DFT results

r2SCAN+rVV10 gives bis(cyclopentadienyl)cobalt adsorbed on a full inhibitor layer of bis(dimethylamino)dimethylsilane (bound by SiMe2(NMe2)2 + H* → SiC4H12N* + C2H7N; 0.7 per nm²) on amorphous SiO2 with a methylated surface, used as a model of SiOCH, having 2.8 Si-CH3 and 1.4 OH per square nanometer (1.45 nm² supercell) (remark: one patch of a glass that a learned potential made; the slab may have a lower form) a d_min(H_molecule–O_surface) of 2.49 Å, a vertical position of the precursor's Co atom relative to the topmost non-hydrogen atom of the unperturbed layer, positive above of 0.2 Å and a total Bader charge of the adsorbed molecule of 0.01 e. r2SCAN+rVV10 gives H2 adsorbed on a full inhibitor layer of acetic acid (bound by AcOH → C2H3O* + O* + ½ H2; 3.9 per nm²) on bare Mo(110) slab (1.54 nm² supercell) a d_min(H_molecule–O_surface) of 2.67 Å and a total Bader charge of the adsorbed molecule of 0.00 e.